DFT results

Within r2SCAN, cubic ScTiCo₄ (F-43m) is found to have an average DOS within approximately ±0.2 eV of the Fermi level of 1.046 states/eV per atom.
Within PBEsol, Hf4NiAl (I422) is found to have an average DOS within approximately ±0.2 eV of the Fermi level of 1.126 states/eV per atom, a G_Hill of 23.22 GPa, a Young's modulus (Voigt–Reuss–Hill average) of 65.69 GPa, a C11 of 172.8 GPa, a C12 of 106.3 GPa and a C13 of 108.3 GPa.
Within PBEsol, rhombohedral HgGeSb₂ (R-3m) is found to have an average DOS within approximately ±0.2 eV of the Fermi level of 0.498 states/eV per atom, a mean Fermi speed of 10.13 10⁵ m/s, a G_Hill of 23.57 GPa, a Young's modulus (Voigt–Reuss–Hill average) of 63.14 GPa, a C11 of 96.79 GPa and a C12 of 43.69 GPa.
PtNi3 (R-3m) (+3% shear strain between [1-100] and [0001]) was studied in HISS (remark: doubtful: the cell isn't fully relaxed), where its average DOS within approximately ±0.2 eV of the Fermi level equals 0.171 states/eV per atom, its near-EF spin polarization equals 37.55 %, its largest single-site spin moment (m_max) equals 1.219 μ_B, its strain energy per atom equals -11.59 meV/atom and its shearing stress (τ) equals 0.249 GPa.
tetragonal Ba₂Pb₂As₂O (I4/mmm) was studied in LDA, where its average DOS within approximately ±0.2 eV of the Fermi level equals 0.149 states/eV per atom.
Within PBEsol, cubic W₆SiAs (Pm-3) (in the V₆SiAs lattice) is found to have an average DOS within approximately ±0.2 eV of the Fermi level of 0.402 states/eV per atom.
orthorhombic cobalt monosilicide (Pnma) ((001) biaxial strain, ε = -2.4%) was studied in r2SCAN, where its average DOS within approximately ±0.2 eV of the Fermi level equals 0.396 states/eV per atom, its strain energy per atom equals 15.46 meV/atom and its half-trace of the in-plane stress tensor (compression negative) equals -9.494 GPa.
hexagonal LuTaN₂ (P6₃/mmc) was studied in mBEEF, where its average DOS within approximately ±0.2 eV of the Fermi level equals 0.013 states/eV per atom.
Within LDA, tetragonal YCdCu (I4mm) (in the YAgCu lattice) is found to have an average DOS within approximately ±0.2 eV of the Fermi level of 0.535 states/eV per atom and a mean Fermi speed of 3.887 10⁵ m/s.
Within LDA, orthorhombic IrRh₂Zn (Cmmm) is found to have an average DOS within approximately ±0.2 eV of the Fermi level of 0.870 states/eV per atom and a mean Fermi speed of 4.399 10⁵ m/s.
orthorhombic MoPt₂ (Immm) was studied in BEEF-vdW, where its average DOS within approximately ±0.2 eV of the Fermi level equals 0.676 states/eV per atom and its mean Fermi speed equals 4.861 10⁵ m/s.
Ni2Ag2SnSb (P4mm) (on the lattice of Ag2Au2SnSb) was studied in OFR2, where its average DOS within approximately ±0.2 eV of the Fermi level equals 0.612 states/eV per atom.
tetragonal Hf₄PtPd (P4/mmm) (+1.2% strain applied along the [001] axis) was studied in HSE06, where its average DOS within approximately ±0.2 eV of the Fermi level equals 0.453 states/eV per atom, its strain energy per atom equals 0.954 meV/atom and its uniaxial stress (tension positive) equals 1.029 GPa.
Within PBEsol, tetragonal HfTiMoZn (P4mm) is found to have an average DOS within approximately ±0.2 eV of the Fermi level of 0.886 states/eV per atom, a mean Fermi speed of 3.443 10⁵ m/s, a G_Hill of 46.19 GPa, a Young's modulus (Voigt–Reuss–Hill average) of 124.7 GPa, a C11 of 220.2 GPa and a C12 of 117.5 GPa.
hexagonal Ti₂Nb₃N₅ (P-6m2) was studied in WC, where its average DOS within approximately ±0.2 eV of the Fermi level equals 0.506 states/eV per atom and its largest single-site spin moment (m_max) equals 0.005 μ_B.
Within LDA, delafossite PdCoO2 (R-3m) is found to have an average DOS within approximately ±0.2 eV of the Fermi level of 0.168 states/eV per atom and a mean Fermi speed of 5.123 10⁵ m/s.